Computed values

Task: estimate the DFT-PBEsol result for a neutral vacant N site (VN) (site 4 of 4) in monoclinic SiGe2N4 (P2_1/m) (28-atom cell, from the pure elements) (remark: doubtful).
Answer: formation energy 2.75 eV

Task: estimate the DFT-PBEsol result for a neutral vacant O site (Va_{O}) (site 3 of 4) in monoclinic VNbO4 (P2_1) (36-atom cell, from the pure elements).
Answer: formation energy 5.08 eV

Q: What does DFT-PBEsol give for the neutral Si self-interstitial (Si_{i}) in triclinic ordered Sn0.25Si1.25Ge0.5C (P1) (24-atom cell, from the pure elements)?
A: The formation energy is 3.16 eV.

Task: estimate the DFT-PBE result for a neutral Al-on-Nb antisite defect (AlNb) in tetragonal NbCo2Al (P4/mmm) (32-atom cell, from the pure elements).
Answer: formation energy -0.35 eV

Task: estimate the DFT-PBEsol result for a neutral vacant Ba site (VBa) in tetragonal BaZrO3 (barium zirconate) (I4/mcm) (30-atom cell, from the pure elements) (remark: doubtful: it includes the strain energy of another functional's geometry).
Answer: formation energy 9.29 eV

Task: estimate the AM05 result for a neutral vacant C site (VC) in cubic Si4C3Ge (P-43m) (64-atom cell, from the pure elements) (remark: doubtful: it includes the strain energy of another functional's geometry).
Answer: formation energy -0.54 eV

Task: estimate the DFT-r2SCAN result for a neutral H interstitial in FeB-type TiSi (Pnma) (32-atom cell, Si-rich).
Answer: formation energy 0.23 eV

Task: estimate the MACE-MPA-0 (machine-learned potential) result for a neutral vacant Zn site (VZn) in rhombohedral ordered Mg0.5Zn0.5O (R-3m) (28-atom cell, from the pure elements).
Answer: formation energy 3.60 eV

Q: What does DFT-PBE give for a neutral vacant O site (VO) (next to 2 Ti) in monoclinic LiBiTi2O6 (Pm) (30-atom cell, from the pure elements)?
A: The formation energy is 4.43 eV.

Task: estimate the PBE+D3 result for a neutral vacant Ga site (VGa) (next to 1 Ga and 3 Se) in a sheet of ordered GaTe0.5Se0.5 (64-atom cell, from the pure elements) (remark: doubtful: it includes the strain energy of another functional's geometry).
Answer: formation energy 2.35 eV

Task: estimate the PBEsol+D3(BJ) result for the neutral Sn self-interstitial (Sn_{i}) in monoclinic ordered Sn0.5Si2.5N4 (Pm) (28-atom cell, from the pure elements) (remark: doubtful: it includes the strain energy of another functional's geometry).
Answer: formation energy 2.79 eV

Task: estimate the r2SCAN+rVV10 result for a neutral W-on-Mo antisite defect (WMo) in hexagonal ordered W0.5Mo0.5SeTe (P-6m2) (24-atom cell, from the pure elements) (remark: doubtful: it includes the strain energy of another functional's geometry).
Answer: formation energy 0.68 eV

Task: estimate the SevenNet-l3i5 (machine-learned potential) result for a neutral Ta-on-vanadium antisite defect (Ta_{V}) in trigonal TaNbVN3 (P3m1) (24-atom cell, from the pure elements).
Answer: formation energy -1.49 eV

Q: What does DFT-PBE give for a neutral vacant Fe site (VFe) in monoclinic FeNiSb2S2 (Pm) (24-atom cell, from the pure elements) (remark: doubtful)?
A: The formation energy is 0.90 eV.

Task: estimate the DFT-PBEsol result for a neutral vacant Al site (VAl) (site 2 of 2) in trigonal InAl2Sb3 (P3m1) (24-atom cell, from the pure elements) (remark: doubtful: it includes the strain energy of another functional's geometry).
Answer: formation energy 1.82 eV

Task: estimate the MACE-MPA-0 (machine-learned potential) result for a neutral vacant Be site (VBe) (site 1 of 10) in monoclinic Be24HfMn (C2/m) (26-atom cell, from the pure elements).
Answer: formation energy 1.90 eV

Task: estimate the DFT-PBE result for neutral N at an interstitial site (N_{i}) in hexagonal niobium diboride (24-atom cell, Nb-rich) (remark: doubtful: it includes the strain energy of another functional's geometry).
Answer: formation energy 4.99 eV

Q: What does r2SCAN+D3(BJ) give for a neutral S-on-Mo antisite defect (SMo) (next to 6 Se) in monoclinic ordered W0.4Mo0.6S0.6Se1.4 (Cm) (30-atom cell, from the pure elements)?
A: The formation energy is 5.18 eV.

Task: estimate the DFT-PBE result for a neutral vacant O site (VO) in cubic HgTaO3 (Pm-3m) (40-atom cell, from the pure elements).
Answer: formation energy 3.50 eV

Q: What does MACE-MPA-0 (machine-learned potential) give for a neutral vacant Zn site (VZn) in defect chalcopyrite zinc indium selenide (under -1% of biaxial strain in the (001) plane, 35-atom cell, from the pure elements)?
A: The formation energy is 2.65 eV.

Task: estimate the r2SCAN+rVV10 result for a neutral vacant S site (VS) (site 4 of 4) in rhombohedral GeSb2S4 (R3m) (28-atom cell, from the pure elements) (remark: doubtful: it includes the strain energy of another functional's geometry).
Answer: formation energy 1.65 eV

Task: estimate the rev-vdW-DF2 result for neutral H at an interstitial site (H_{i}) in ferroelectric lithium tantalate (R3c) (40-atom cell, from the pure elements) (remark: doubtful: it includes the strain energy of another functional's geometry).
Answer: formation energy 1.48 eV

Q: What does DFT (LDA) give for a neutral vacant Te site (VTe) in trigonal PtSeTe (P3m1) (27-atom cell, from the pure elements) (remark: doubtful: it includes the strain energy of another functional's geometry)?
A: The formation energy is 2.50 eV.

Q: What does DFT-r2SCAN give for a neutral vacant Si site (VSi) (next to 4 Ni) in orthorhombic CoNi3Si8 (Cmmm) (24-atom cell, from the pure elements)?
A: The formation energy is 1.40 eV.

Task: estimate the MACE-MPA-0 (machine-learned potential) result for a neutral Hf-on-Zr antisite (site 2 of 2) in HfZr3O8 (Amm2) (24-atom cell, from the pure elements).
Answer: formation energy -0.59 eV

Task: estimate the DFT (LDA) result for neutral H at an interstitial site (H_{i}) in trigonal ScAl2N3 (P-3m1) (36-atom cell, from the pure elements) (remark: doubtful: it includes the strain energy of another functional's geometry).
Answer: formation energy 1.44 eV

Q: What does DFT-PBEsol give for a neutral vacant S site (VS) (site 6 of 8) in trigonal ordered Hg0.25Zn0.75S (P3m1) (48-atom cell, from the pure elements)?
A: The formation energy is 3.70 eV.

Q: What does PET-OMat-S (machine-learned potential) give for a neutral Pt-on-Ru antisite defect (PtRu) in orthorhombic Ru2Pt (Immm) (27-atom cell, Pt-rich)?
A: The formation energy is -0.10 eV.

Task: estimate the DFT (LDA) result for a neutral S-on-Se antisite (site 4 of 5) in Ti2ZrSSe5 (P3m1) (36-atom cell, from the pure elements) (remark: doubtful: it includes the strain energy of another functional's geometry).
Answer: formation energy -0.46 eV

Q: What does revPBE give for a neutral vacant O site (VO) (site 1 of 4) in monoclinic LaYH2O4 (Pm) (32-atom cell, from the pure elements) (remark: doubtful: it includes the strain energy of another functional's geometry)?
A: The formation energy is 6.50 eV.

Task: estimate the SevenNet-0 (machine-learned potential) result for a neutral vacant Al site (VAl) (11-fold site) in trigonal Pt2Al3 (P-3m1) (under -0.8% of biaxial strain in the (0001) plane, 30-atom cell, Al-rich).
Answer: formation energy 1.65 eV

Q: What does DFT-PBEsol give for neutral O at an interstitial site (O_{i}) in L12 Fe3Ni (32-atom cell, Ni-rich)?
A: The formation energy is -0.51 eV.